Simulation summary

r2SCAN+rVV10 predicts that Cs2RbGe2Cl7 [C2/m] has an electric field gradient Vzz at Cs of -2.01 ×10²¹ V/m², a ηQ(Cs) of 0.21, a magnitude of e²qQ/h at the Cs site of 0.167 MHz, a highest nuclear quadrupole resonance frequency of cesium of 0.036 MHz, an electric field gradient Vzz at Rb of 0.90 ×10²¹ V/m² and a ηQ(Rb) of 0.43.

r²SCAN gives intermetallic CaPt2Al3 [No. 12] an electric field gradient Vzz at Ca of 2.15 ×10²¹ V/m², a ηQ(Ca) of 0.04, a magnitude of e²qQ/h at the Ca site of 2.12 MHz and a highest nuclear quadrupole resonance frequency of calcium of 0.454 MHz.

r²SCAN predicts that ZrNb2Ru [Immm] has an electric field gradient Vzz at Zr of -3.81 ×10²¹ V/m², a ηQ(Zr) of 0.88, a magnitude of e²qQ/h at the Zr site of 16.2 MHz, a highest nuclear quadrupole resonance frequency of zirconium of 4.38 MHz, an electric field gradient Vzz at Nb of -3.29 ×10²¹ V/m² and a ηQ(Nb) of 0.06.

r2SCAN+U predicts that lanthanum zinc manganese oxide (La2ZnMnO6) [No. 148] has an electric field gradient Vzz at O of 6.64 ×10²¹ V/m², a ηQ(O) of 0.18, a magnitude of e²qQ/h at the O site of 4.11 MHz and a highest nuclear quadrupole resonance frequency of oxygen of 1.23 MHz.

r²SCAN predicts that La4RuAg2 [C2/m] has an electric field gradient Vzz at Ru of 11.1 ×10²¹ V/m², a ηQ(Ru) of 0.60, a magnitude of e²qQ/h at the Ru site of 123 MHz, a highest nuclear quadrupole resonance frequency of ruthenium of 34.9 MHz, an electric field gradient Vzz at Ag of -3.44 ×10²¹ V/m² and a ηQ(Ag) of 0.66.

r²SCAN gives intermetallic Ba2NiSn6 [No. 164] an electric field gradient Vzz at Ba of 0.43 ×10²¹ V/m², a ηQ(Ba) of 0.00, a magnitude of e²qQ/h at the Ba site of 2.46 MHz, a highest nuclear quadrupole resonance frequency of barium of 1.23 MHz, an electric field gradient Vzz at Ni of -2.32 ×10²¹ V/m² and a ηQ(Ni) of 0.00.

r²SCAN gives intermetallic BaPdAl4 [No. 51] an electric field gradient Vzz at Ba of -5.74 ×10²¹ V/m², a ηQ(Ba) of 0.82, a magnitude of e²qQ/h at the Ba site of 32.8 MHz, a highest nuclear quadrupole resonance frequency of barium of 18.1 MHz, an electric field gradient Vzz at Pd of -3.53 ×10²¹ V/m² and a ηQ(Pd) of 0.85.

r²SCAN gives platinum vanadium sulfide (Pt3V2S8) [No. 55] an electric field gradient Vzz at V of -3.98 ×10²¹ V/m², a ηQ(V) of 0.92, a magnitude of e²qQ/h at the V site of 5.00 MHz and a highest nuclear quadrupole resonance frequency of vanadium of 0.974 MHz.

r²SCAN predicts that Ba8Pd2PtIn [P2/m] has an electric field gradient Vzz at Pd of -3.25 ×10²¹ V/m², a ηQ(Pd) of 0.27, a magnitude of e²qQ/h at the Pd site of 51.8 MHz, a highest nuclear quadrupole resonance frequency of palladium of 15.3 MHz, an electric field gradient Vzz at In of 8.55 ×10²¹ V/m² and a ηQ(In) of 0.84.

r²SCAN gives intermetallic Y3FeAl3Sn2 [No. 189] an electric field gradient Vzz at Y of -1.44 ×10²¹ V/m², a ηQ(Y) of 0.95, an electric field gradient Vzz at Fe of -1.96 ×10²¹ V/m², a ηQ(Fe) of 0.00, an electric field gradient Vzz at Al of -2.52 ×10²¹ V/m² and a ηQ(Al) of 0.14.

r²SCAN predicts that intermetallic ScHf2Zn [No. 139] has an electric field gradient Vzz at Sc of 0.08 ×10²¹ V/m², a ηQ(Sc) of 0.00, a magnitude of e²qQ/h at the Sc site of 0.436 MHz, a highest nuclear quadrupole resonance frequency of scandium of 0.093 MHz, an electric field gradient Vzz at Zn of -1.88 ×10²¹ V/m² and a ηQ(Zn) of 0.00.

r2SCAN+U predicts that Na2PuBr6 [Pnnm] has an electric field gradient Vzz at Na of -0.186 ×10²¹ V/m², a ηQ(Na) of 0.17, a magnitude of e²qQ/h at the Na site of 0.468 MHz and a highest nuclear quadrupole resonance frequency of sodium of 0.235 MHz.

r²SCAN predicts that intermetallic Y2Pd2In [No. 127] has an electric field gradient Vzz at In of 9.23 ×10²¹ V/m², a ηQ(In) of 0.00, a magnitude of e²qQ/h at the In site of 172 MHz and a highest nuclear quadrupole resonance frequency of indium of 28.7 MHz.

r²SCAN gives intermetallic Y2ZrZn [No. 123] an electric field gradient Vzz at Y of -2.71 ×10²¹ V/m², a ηQ(Y) of 0.00, an electric field gradient Vzz at Zr of 1.58 ×10²¹ V/m², a ηQ(Zr) of 0.00, a magnitude of e²qQ/h at the Zr site of 6.72 MHz and a highest nuclear quadrupole resonance frequency of zirconium of 2.02 MHz.

r²SCAN gives calcium palladium silicide (Ca3Pd2Si2) [No. 57] an electric field gradient Vzz at Pd of 16.0 ×10²¹ V/m², a ηQ(Pd) of 0.44, a magnitude of e²qQ/h at the Pd site of 255 MHz and a highest nuclear quadrupole resonance frequency of palladium of 74.0 MHz.

r2SCAN+rVV10 gives Ba2C2At [No. 15] an electric field gradient Vzz at Ba of -5.95 ×10²¹ V/m², a ηQ(Ba) of 0.07, a magnitude of e²qQ/h at the Ba site of 34.0 MHz, a highest nuclear quadrupole resonance frequency of barium of 17.0 MHz, an electric field gradient Vzz at C of -6.29 ×10²¹ V/m² and a ηQ(C) of 0.06.

r2SCAN+rVV10 predicts that ordered InSb0.75P0.25 [No. 25] has an electric field gradient Vzz at P of 1.56 ×10²¹ V/m² and a ηQ(P) of 0.68.

r²SCAN predicts that YAu4 [I4/m] has an electric field gradient Vzz at Y of -2.32 ×10²¹ V/m² and a ηQ(Y) of 0.00.

r²SCAN gives FePd2Ag [P4/mmm] an electric field gradient Vzz at Fe of 0.27 ×10²¹ V/m², a ηQ(Fe) of 0.00, an electric field gradient Vzz at Pd of 0.14 ×10²¹ V/m², a ηQ(Pd) of 0.00, a magnitude of e²qQ/h at the Pd site of 2.20 MHz and a highest nuclear quadrupole resonance frequency of palladium of 0.661 MHz.

r²SCAN gives intermetallic Ti2Co3Ni [No. 166] an electric field gradient Vzz at Ti of -0.09 ×10²¹ V/m², a ηQ(Ti) of 0.00, a magnitude of e²qQ/h at the Ti site of 0.542 MHz, a highest nuclear quadrupole resonance frequency of titanium of 0.116 MHz, an electric field gradient Vzz at Co of -3.41 ×10²¹ V/m² and a ηQ(Co) of 0.77.

r²SCAN gives Li2UZrO6 [R3] an electric field gradient Vzz at U of -0.193 ×10²¹ V/m², a ηQ(U) of 0.00, an electric field gradient Vzz at Zr of -0.45 ×10²¹ V/m², a ηQ(Zr) of 0.00, a magnitude of e²qQ/h at the Zr site of 1.93 MHz and a highest nuclear quadrupole resonance frequency of zirconium of 0.578 MHz.

r²SCAN predicts that thortveitite-type Ca2As2O7 has an electric field gradient Vzz at Ca of 2.30 ×10²¹ V/m², a ηQ(Ca) of 0.51, a magnitude of e²qQ/h at the Ca site of 2.27 MHz, a highest nuclear quadrupole resonance frequency of calcium of 0.474 MHz, an electric field gradient Vzz at As of 16.2 ×10²¹ V/m² and a ηQ(As) of 0.06.

r²SCAN predicts that ordered Sr0.5Ca0.5 [No. 123] has an electric field gradient Vzz at Sr of -0.75 ×10²¹ V/m², a ηQ(Sr) of 0.00, a magnitude of e²qQ/h at the Sr site of 5.52 MHz, a highest nuclear quadrupole resonance frequency of strontium of 0.921 MHz, an electric field gradient Vzz at Ca of 0.10 ×10²¹ V/m² and a ηQ(Ca) of 0.00.

r²SCAN predicts that PdPt4Cu4 [I4/mmm] has an electric field gradient Vzz at Pd of -2.39 ×10²¹ V/m², a ηQ(Pd) of 0.00, a magnitude of e²qQ/h at the Pd site of 38.2 MHz, a highest nuclear quadrupole resonance frequency of palladium of 11.5 MHz, an electric field gradient Vzz at Cu of -0.86 ×10²¹ V/m² and a ηQ(Cu) of 0.92.

r2SCAN+U gives SrLa2Mn2O7 [I4/mmm] an electric field gradient Vzz at Sr of 3.52 ×10²¹ V/m², a ηQ(Sr) of 0.00, a magnitude of e²qQ/h at the Sr site of 26.0 MHz, a highest nuclear quadrupole resonance frequency of strontium of 4.33 MHz, an electric field gradient Vzz at La of -15.9 ×10²¹ V/m² and a ηQ(La) of 0.00.

r²SCAN predicts that CaMgCdF6 [P42nm] has an electric field gradient Vzz at Ca of 2.36 ×10²¹ V/m², a ηQ(Ca) of 0.09, a magnitude of e²qQ/h at the Ca site of 2.33 MHz, a highest nuclear quadrupole resonance frequency of calcium of 0.499 MHz, an electric field gradient Vzz at Mg of 0.62 ×10²¹ V/m² and a ηQ(Mg) of 0.47.

r2SCAN+rVV10 gives C15H16N2O4S [No. 2] an electric field gradient Vzz at S of 20.8 ×10²¹ V/m², a ηQ(S) of 0.68, a magnitude of e²qQ/h at the S site of 34.9 MHz and a highest nuclear quadrupole resonance frequency of sulfur of 18.7 MHz.

r2SCAN+rVV10 gives Tl2BaGeBr6 [No. 14] an electric field gradient Vzz at Ge of -0.67 ×10²¹ V/m², a ηQ(Ge) of 0.40, a magnitude of e²qQ/h at the Ge site of 3.18 MHz and a highest nuclear quadrupole resonance frequency of germanium of 0.524 MHz.

r2SCAN+U gives strontium iron tin oxide (Sr2FeSnO6) [No. 225] an electric field gradient Vzz at Sr of 0.00 ×10²¹ V/m², an electric field gradient Vzz at Fe of 0.00 ×10²¹ V/m², an electric field gradient Vzz at Sn of 0.00 ×10²¹ V/m², an electric field gradient Vzz at O of 11.4 ×10²¹ V/m², a ηQ(O) of 0.00 and a magnitude of e²qQ/h at the O site of 7.05 MHz.

r²SCAN gives Sc4GaSiN2 [No. 187] an electric field gradient Vzz at N of 0.29 ×10²¹ V/m², a ηQ(N) of 0.00, a magnitude of e²qQ/h at the N site of 0.142 MHz and a highest nuclear quadrupole resonance frequency of nitrogen of 0.106 MHz.

r²SCAN predicts that Ta6NiSn2 [P-62m] has an electric field gradient Vzz at Ni of -4.31 ×10²¹ V/m², a ηQ(Ni) of 0.00, a magnitude of e²qQ/h at the Ni site of 16.9 MHz, a highest nuclear quadrupole resonance frequency of nickel of 8.45 MHz, an electric field gradient Vzz at Sn of 9.96 ×10²¹ V/m² and a ηQ(Sn) of 0.00.

r²SCAN predicts that RuAsP [Pmn21] has an electric field gradient Vzz at Ru of 15.5 ×10²¹ V/m², a ηQ(Ru) of 0.85, a magnitude of e²qQ/h at the Ru site of 173 MHz, a highest nuclear quadrupole resonance frequency of ruthenium of 46.8 MHz, an electric field gradient Vzz at As of -18.6 ×10²¹ V/m² and a ηQ(As) of 0.84.